DFT-r2SCAN predicts that Cu segregated to the coincidence interface between W(001) and TiN(001) (substitution at the most open W site, coverage one solute per 0.80 nm², 8 and 9 surface cells matched, relative rotation 45°, TiN strained -0.2% and -0.2%) (remark: not checked against measurements; an idealized interface, with no sites tried inside the TiN) has a segregation energy from a substitutional site in bulk W (negative if bound) of -0.23 eV.